First-principles data

At the hybrid DFT (HSE06) level, B_Ga-V_Ga in zinc-blende GaAs (F-43m) (charge -2, spin 1/2, about Cs symmetry, nucleus: As with 3 Ga at 2.42 to 2.45 Å, 3.78 Å from the atom with the most spin, mean of 2 alike) shows a quadrupole coupling constant e²qQ/h of ⁷⁵As of -50.0 MHz, an EFG asymmetry parameter η of 0.28, an integrated spin magnetization in the atom's Voronoi volume of 0.037 electrons, a s contribution to the site's PAW-sphere spin magnetisation of 0.005 electrons, an atomic p spin population ρ_p (PAW sphere) of 0.018 electrons and an atomic d spin population ρ_d (PAW sphere) of 0.001 electrons. At the PBEsol on HSE06 geometries level, the point defect Ni_Sn in rutile SnO2 (P4_2/mnm) (charge -2, spin 1, about D2h symmetry, nucleus: Sn with 6 O at 1.99 to 2.09 Å, 3.67 Å from the atom with the most spin, mean of 4 alike) (remark: not a gapped ground state in this method; the isotropic part lacks core polarization) shows an isotropic ¹¹⁹Sn hyperfine coupling constant A_iso of 80.6 MHz and a ¹¹⁹Sn dipolar hyperfine coupling T (A∥ = a_iso + 2T) of -2.10 MHz. At the r²SCAN+rVV10 level, a surface Hf atom (bonded to 7 O, and to Si of the adsorbate; 3.3 Å below the adsorbate-free surface's top heavy atom) beside intact adsorbed SiH2 on a-HfO2 functionalized with OH at 6.7 groups/nm² (adsorbed at an areal density of 0.84/nm²) (remark: one small patch, and a learned potential made the glass; at best metastable, as a reacted form is lower; a bond of the surface opens) shows a shortest Hf–O bond length of 2.04 angstrom, a longest Hf–O bond length of 2.37 angstrom and an interatomic distance of the Hf-Si bond (substrate to adsorbate) of 2.61 angstrom. At the ωB97M-V/C-PCM//B3LYP-D4 level, the aqueous cleavage of the Hf-N bond of HfF3-NH2 (a cluster model of the oxidised surface of a nitride of Hf) by water (3 further explicit waters, in pure water, hydrolysis) (remark: this method missed its lab check; includes the metal's uptake of water; the metal may hold too few waters) shows a complexation free energy at 25 °C (reactant complex minus separated reactants) of -187.8 kJ mol⁻¹, a relative Gibbs free energy of the Hf–N cleavage TS at 25 °C (separated reactants = 0) of -144.7 kJ mol⁻¹ and a Gibbs free energy change from the separated reactants to the product complex at 25 °C of -193.6 kJ mol⁻¹. According to rev-vdW-DF2, the reaction of adsorbed N2H4 with adsorbed Cl to give adsorbed NH2NH and adsorbed HCl on Ir(111) pre-covered with 7.8 Cl atoms per nm² (in-plane cell area 1.03 nm²) (remark: not checked against measurements; the layer rearranges into a higher form than its reference, and a lower one may exist; the search may have missed a lower arrangement of the layer) has a reaction energy at infinite separation of the adsorbed species of 0.82 eV. At the r²SCAN+rVV10 level, the band of the symmetric Ge-H stretch of GeH3 bonded to Ge (one mode per cell) at the reacting site after the step Ge2H6(g) → Ge2H5* + H* (at two bonded surface atoms (bare Si and bare Si)) on Si(110) slab with H atoms on the remaining surface sites (in-plane cell area of 1.3 nm²) (remark: the product may have lower forms) shows an avg. bond length (stretching bonds) of 1.529 angstrom and an interatomic force constant along the bond axis, from the Cartesian Hessian of 15.8 eV/Å². At the G0W0@ωB97X-D3(BJ)//ωB97X-D3(BJ) level, gaseous SbCl2(SMe) (name: dichloro(methanethiolato)antimony) (remark: not checked against measurements) shows a binding energy of occupied level 8, counted from the highest, with levels of like energy grouped of 15.3 eV, a binding energy of occupied level 9, counted from the highest, with levels of like energy grouped of 17.7 eV, a binding energy of occupied level 10, counted from the highest, with levels of like energy grouped of 21.0 eV, a binding energy of occupied level 11, counted from the highest, with levels of like energy grouped of 24.4 eV, a binding energy of occupied level 12, counted from the highest, with levels of like energy grouped of 24.7 eV and a binding energy of occupied level 13, counted from the highest, with levels of like energy grouped of 25.5 eV. At the r²SCAN on HSE06 geometries level, As_Si-Mg_Si in 4H-SiC (4H polytype, charge +1, spin 1, on the hexagonal site of Si and the quasi-cubic site of Si, about Cs symmetry, nucleus: Si with 4 C at 1.85 to 1.88 Å, 1.85 Å from the atom with the most spin, mean of 2 alike) (remark: the isotropic part lacks core polarization) shows a ²⁹Si isotropic hyperfine coupling constant of 13.1 MHz and a ²⁹Si anisotropic hyperfine parameter b (with A∥ = a + 2b) of -0.40 MHz.